Simulation summary

| compound | system | theory | remark | result |
|---|---|---|---|---|
| a-SiO2 after densification | one triplet O2 molecule, permeation bottleneck of one glass cell, within a ring comprising 10 silicon and 10 oxygen atoms, nearest atom of the undisturbed matrix 1.98 Å from the centre, shortest contact 2.37 Å, O to O | rev-vdW-DF2 on r2SCAN+rVV10 geometries | not checked against measurements; the glass is a bond-switching model; the search can miss sites where the gas takes an electron or reacts | activation energy for permeation, from the gas phase to the top of the easiest path through the glass 1.80 eV; energy barrier for diffusion along the easiest path through the glass (highest point minus lowest-energy site) 1.83 eV |
| organosilicate glass (SiCOH) with one methyl group to each Si (modelled as Si22C22O33H66) | one CH4 molecule, at one cell's bottleneck, centred 1.67 Å from the nearest atom of the undisturbed glass, closest contact H to H 2.10 Å | r2SCAN on r2SCAN+rVV10 geometries | not checked against measurements; the glass is a bond-switching model | activation energy for permeation, from the gas phase to the top of the easiest path through the glass 0.50 eV; energy barrier for diffusion along the easiest path through the glass (highest point minus lowest-energy site) 0.48 eV |
| amorphous Zr2Al2O7 | one He atom, at one cell's bottleneck, in a ring of 2 Al, 2 Zr and 4 O atoms, centred 1.59 Å from the nearest atom of the undisturbed glass, closest contact He to Al 1.74 Å | PBE0-D3(BJ) on r2SCAN+rVV10 geometries | not checked against measurements; a learned potential made the glass; bonds of the glass change | activation energy for permeation, from the gas phase to the top of the easiest path through the glass 1.99 eV; energy barrier for diffusion along the easiest path through the glass (highest point minus lowest-energy site) 1.51 eV |
| amorphous SiN:H network in which H makes up 20% of the atoms (Si44N62H26 cell) | one CO molecule | PBE0-D3(BJ) on r2SCAN+rVV10 geometries | not checked against measurements; the glass is a bond-switching model; for the intact gas, which may also react with the glass; in some cells what the saddle joins is unconfirmed, or the gas reacts beyond the saddle | median permeation barrier over 5 cells (highest point on the lowest-barrier path through the glass, relative to the free gas) 2.55 eV; median Ea for diffusion (highest transition state on the easiest route through the glass vs. the most stable site, n = 5 cells) 2.31 eV |
| hydrogenated amorphous silicon carbide (SiC:H) with 42% H (modelled as Si40C44H60) | one HCl molecule | r2SCAN+rVV10 | not checked against measurements; the glass is a bond-switching model; for the intact gas, which may also react with the glass; in some cells a lower path may be missing, or the gas reacts beyond the saddle | median permeation barrier over 5 cells (highest point on the lowest-barrier path through the glass, relative to the free gas) 2.15 eV; permeation barrier height ΔE‡ + ΔZPE (highest point of the easiest path through the glass minus the free gas, median of 5 cells) 2.22 eV; median Ea for diffusion (highest transition state on the easiest route through the glass vs. the most stable site, n = 5 cells) 2.17 eV; diffusion barrier height ΔE‡ + ΔZPE (highest point of the easiest path through the glass minus the lowest site, median of 5 cells) 2.16 eV |
| amorphous carbon-doped silicon oxide (SiCOH) with a methyl/Si molar ratio of one third (represented by Si30C10O55H30) | one CH4 molecule, diffusion bottleneck in a single cell, its center 1.74 Å from the closest atom of the guest-free glass, closest contact d(H···H) = 2.02 Å | r2SCAN+rVV10 | not checked against measurements; the glass is a bond-switching model | activation energy for permeation, from the gas phase to the top of the easiest path through the glass 0.07 eV; energy barrier for diffusion along the easiest path through the glass (highest point minus lowest-energy site) 0.35 eV; ZPVE contribution to the permeation energy barrier 0.06 eV |
| fluorosilicate glass (SiOF) with 7 atomic percent fluorine (model composition Si36F8O68) | one Ar atom | r2SCAN on r2SCAN+rVV10 geometries | not checked against measurements; the glass is a bond-switching model | median permeation barrier over 5 cells (highest point on the lowest-barrier path through the glass, relative to the free gas) 0.88 eV; median Ea for diffusion (highest transition state on the easiest route through the glass vs. the most stable site, n = 5 cells) 0.93 eV |
| a-SiCN:H with 39 at.% H (modeled as Si36N22C28H54) | one HCl molecule, diffusion bottleneck in a single cell, its center 0.98 Å from the closest atom of the guest-free glass, closest contact d(H···H) = 2.05 Å | r2SCAN on r2SCAN+rVV10 geometries | not checked against measurements; the glass is a bond-switching model; for the intact gas, which may also react with the glass; the gas reacts beyond the saddle | activation energy for permeation, from the gas phase to the top of the easiest path through the glass 1.98 eV; energy barrier for diffusion along the easiest path through the glass (highest point minus lowest-energy site) 2.20 eV |
| amorphous SiO_x (x = 1.5) in a supercell of composition Si44O66 | one H2O molecule, passing through a ring of 7 Si and 5 O at one periodic cell's bottleneck, centred 2.29 Å from the nearest atom of the undisturbed structure, closest contact 1.67 Å between H of the gas and O of the glass | PBE0-D3(BJ) on r2SCAN+rVV10 geometries | not checked against measurements; the glass is a bond-switching model | activation energy for permeation, from the gas phase to the top of the easiest path through the glass 0.32 eV; energy barrier for diffusion along the easiest path through the glass (highest point minus lowest-energy site) 0.91 eV |
| amorphous SiOCN containing 11 atomic percent hydrogen (modeled as Si40O40N18C10H14) | one HCl molecule, at the bottleneck of one simulation cell, centered 1.96 Å from the nearest atom of the unperturbed glass, shortest guest–host contact H···O 2.07 Å | r2SCAN on r2SCAN+rVV10 geometries | not checked against measurements; the glass is a bond-switching model; for the intact gas, which may also react with the glass | activation energy for permeation, from the gas phase to the top of the easiest path through the glass 0.47 eV; energy barrier for diffusion along the easiest path through the glass (highest point minus lowest-energy site) 0.84 eV |
| a-SiO2 with OH:Si = 1:6 (Si36O75H6 cell) | one N2 molecule, at the bottleneck of one simulation cell, centered 0.96 Å from the nearest atom of the unperturbed glass, shortest guest–host contact N···H 2.12 Å | PBE0-D3(BJ) on r2SCAN+rVV10 geometries | not checked against measurements; the glass is a bond-switching model; the barrier is only a lower bound for its path | activation energy for permeation, from the gas phase to the top of the easiest path through the glass 0.84 eV; energy barrier for diffusion along the easiest path through the glass (highest point minus lowest-energy site) 1.07 eV |
| vitreous HfO2 | one H2 molecule, at the bottleneck of one simulation cell, centered 1.46 Å from the nearest atom of the unperturbed glass, shortest guest–host contact H···O 1.70 Å | r2SCAN+rVV10 | not checked against measurements; a learned potential made the glass; bonds of the glass change; for the intact gas, which may also react with the glass; the gas reacts beyond the saddle; a lower path may be missing | activation energy for permeation, from the gas phase to the top of the easiest path through the glass 2.53 eV; energy barrier for diffusion along the easiest path through the glass (highest point minus lowest-energy site) 1.94 eV; ZPVE contribution to the permeation energy barrier 0.21 eV |
| a-C:H (36 at.% H, C96H54) | one Kr atom, at the bottleneck of one simulation cell, centered 1.64 Å from the nearest atom of the unperturbed glass, shortest guest–host contact Kr···H 2.14 Å | PBE0-D3(BJ) on r2SCAN+rVV10 geometries | not checked against measurements; the glass is a bond-switching model | activation energy for permeation, from the gas phase to the top of the easiest path through the glass 2.32 eV; energy barrier for diffusion along the easiest path through the glass (highest point minus lowest-energy site) 2.69 eV |
| vitreous HfSiO4 | one Kr atom | rev-vdW-DF2 on r2SCAN+rVV10 geometries | not checked against measurements; a learned potential made the glass; in some cells the top is approximate, as no saddle converged | median permeation barrier over 5 cells (highest point on the lowest-barrier path through the glass, relative to the free gas) 2.75 eV; median Ea for diffusion (highest transition state on the easiest route through the glass vs. the most stable site, n = 5 cells) 2.45 eV |
| amorphous carbon-doped silicon oxide (SiCOH) with a methyl/Si molar ratio of two thirds (represented by Si27C18O45H54) | one Ar atom, at the bottleneck of one simulation cell, centered 1.14 Å from the nearest atom of the unperturbed glass, shortest guest–host contact Ar···H 2.66 Å | PBE0-D3(BJ) on r2SCAN+rVV10 geometries | not checked against measurements; the glass is a bond-switching model | activation energy for permeation, from the gas phase to the top of the easiest path through the glass 0.71 eV; energy barrier for diffusion along the easiest path through the glass (highest point minus lowest-energy site) 0.83 eV |
| amorphous SiBCN containing 8 atomic percent hydrogen (modeled as Si28B24N54C8H10) | one H2 molecule, bottleneck of a single cell, ring of 5 Si + 2 B + 7 N, center 1.68 Å from nearest unperturbed host atom, min. contact H–H 1.81 Å | rev-vdW-DF2 on r2SCAN+rVV10 geometries | not checked against measurements; the glass is a bond-switching model; for the intact gas, which may also react with the glass | activation energy for permeation, from the gas phase to the top of the easiest path through the glass 0.43 eV; energy barrier for diffusion along the easiest path through the glass (highest point minus lowest-energy site) 0.60 eV |
| OSG (SiCOH) with a Si-CH2-Si to Si-O-Si ratio of 1:3 (Si32C16O48H32 cell) | one Xe atom, migration bottleneck in a single cell, within a ring of 12 Si, 3 C and 9 O, nearest atom of the unperturbed glass 1.57 Å from the center, Xe–H the shortest contact at 2.62 Å | r2SCAN+rVV10 | not checked against measurements; the glass is a bond-switching model | activation energy for permeation, from the gas phase to the top of the easiest path through the glass 0.85 eV; energy barrier for diffusion along the easiest path through the glass (highest point minus lowest-energy site) 1.24 eV; ZPVE contribution to the permeation energy barrier 0.01 eV |
| vitreous Ga2O3 | one H2O molecule | PBE0-D3(BJ) on r2SCAN+rVV10 geometries | not checked against measurements; a learned potential made the glass; for the intact gas, which may also react with the glass; may be too low, as a cell with no path isn't counted; in some cells the gas reacts beyond the saddle, or one of the path's saddles is unconfirmed, so the barrier may be too low | barrier to permeation (highest point of the easiest path through the glass, relative to the free gas, median from one cell) 2.23 eV |
| a-SiCN:H with 21 at.% H (modeled as Si46N32C26H28) | one Ar atom | r2SCAN on r2SCAN+rVV10 geometries | not checked against measurements; the glass is a bond-switching model | median permeation barrier over 5 cells (highest point on the lowest-barrier path through the glass, relative to the free gas) 2.91 eV; median Ea for diffusion (highest transition state on the easiest route through the glass vs. the most stable site, n = 5 cells) 2.54 eV |
| vitreous TiO2 | one H2O molecule, at the bottleneck of one simulation cell, centered 1.59 Å from the nearest atom of the unperturbed glass, shortest guest–host contact H···O 1.38 Å | r2SCAN on r2SCAN+rVV10 geometries | not checked against measurements; a learned potential made the glass; bonds of the glass change; for the intact gas, which may also react with the glass; the gas reacts beyond the saddle; a lower path may be missing | activation energy for permeation, from the gas phase to the top of the easiest path through the glass 2.37 eV; energy barrier for diffusion along the easiest path through the glass (highest point minus lowest-energy site) 3.11 eV |
| amorphous silicon oxycarbide with 9% C and no H (modelled as Si42C10O64) | one Cl2 molecule, at one cell's bottleneck, in a ring of 9 Si and 9 O atoms, centred 2.43 Å from the nearest atom of the undisturbed glass, closest contact Cl to O 2.63 Å | r2SCAN+rVV10 | not checked against measurements; the glass is a bond-switching model; for the intact gas, which may also react with the glass | activation energy for permeation, from the gas phase to the top of the easiest path through the glass 0.65 eV; energy barrier for diffusion along the easiest path through the glass (highest point minus lowest-energy site) 1.25 eV; ZPVE contribution to the permeation energy barrier 0.04 eV |
| vitreous Si4O5N2 | one NH3 molecule, at one cell's limiting aperture, a ring window of 6 Si, 1 N and 5 O atoms, centered 1.67 Å from the closest atom of the undeformed glass, nearest contact H–O 1.78 Å | r2SCAN on r2SCAN+rVV10 geometries | not checked against measurements; a learned potential made the glass | activation energy for permeation, from the gas phase to the top of the easiest path through the glass 1.19 eV; energy barrier for diffusion along the easiest path through the glass (highest point minus lowest-energy site) 1.92 eV |
| borophosphosilicate glass with three B and two P to 14 Si (modelled as Si28B6P4O75) | one CO2 molecule | rev-vdW-DF2 on r2SCAN+rVV10 geometries | not checked against measurements; the glass is a bond-switching model | median permeation barrier over 5 cells (highest point on the lowest-barrier path through the glass, relative to the free gas) 1.02 eV; median Ea for diffusion (highest transition state on the easiest route through the glass vs. the most stable site, n = 5 cells) 1.40 eV |
| vitreous Ta2O5 | one He atom, passing through a ring of 7 Ta and 7 O at one periodic cell's bottleneck, centred 1.73 Å from the nearest atom of the undisturbed structure, closest contact 2.09 Å between He of the gas and O of the glass | rev-vdW-DF2 on r2SCAN+rVV10 geometries | not checked against measurements; a learned potential made the glass | activation energy for permeation, from the gas phase to the top of the easiest path through the glass 0.90 eV; energy barrier for diffusion along the easiest path through the glass (highest point minus lowest-energy site) 0.91 eV |
| phosphorus-doped oxide (PSG) with 1 P per 8 Si (Si32P4O74 cell) | one NO molecule, at one cell's limiting aperture, a ring window of 9 Si, 1 P and 10 O atoms, centered 2.25 Å from the closest atom of the undeformed glass, nearest contact N–O 2.37 Å | rev-vdW-DF2 on r2SCAN+rVV10 geometries | not checked against measurements; the glass is a bond-switching model; the search can miss sites where the gas takes an electron or reacts | activation energy for permeation, from the gas phase to the top of the easiest path through the glass 0.61 eV; energy barrier for diffusion along the easiest path through the glass (highest point minus lowest-energy site) 0.87 eV |
| vitreous Al2SiO5 | one H2O molecule, at one cell's limiting aperture, a ring window of 4 Al, 2 Si and 6 O atoms, centered 1.58 Å from the closest atom of the undeformed glass, nearest contact H–O 1.35 Å | PBE0-D3(BJ) on r2SCAN+rVV10 geometries | not checked against measurements; a learned potential made the glass; for the intact gas, which may also react with the glass; a lower path may be missing | activation energy for permeation, from the gas phase to the top of the easiest path through the glass 1.56 eV; energy barrier for diffusion along the easiest path through the glass (highest point minus lowest-energy site) 2.66 eV |